{"compound": "GaV₃O₉", "space_group": "Cc", "method": "r²SCAN+U+rVV10", "crystal density [g/cc]": 3.26, "energy relative to competing phases [meV/atom]": 29}
{"compound": "NaCaP", "space_group": "F-43m", "system": "(110) surface", "method": "r²SCAN+rVV10", "valence band maximum below the vacuum level [eV]": 3.99}
{"compound": "Ti₃Nb₂C₄", "space_group": "C2/m", "method": "r2SCAN", "modulus of rigidity (G) [GPa]": 149, "elastic modulus [GPa]": 365}
{"compound": "MnRh₄In₃", "space_group": "P4/mmm", "method": "r2SCAN", "crystal density [g/cc]": 10.62, "energy relative to competing phases [meV/atom]": 0, "cohesive energy [eV per atom]": 4.56, "density of states at the Fermi level [per eV per atom]": 0.19}
{"compound": "Ba₆N₃H₂Br", "space_group": "P-3m1", "method": "r2SCAN", "ΔEf [eV per atom]": -0.93}
{"compound": "Li₂Cu₂ZrSe₄", "space_group": "C2/m", "method": "r2SCAN", "net magnetization [μB/atom]": 0.00}
{"compound": "Sc₄NiAg₃", "space_group": "P4/mmm", "method": "r2SCAN", "net magnetization [μB/atom]": 0.00}
{"compound": "ordered Mg₀.₅Hg₀.₅Se", "space_group": "Pmn2₁", "method": "r²SCAN+rVV10", "ΔEf [eV per atom]": -0.83}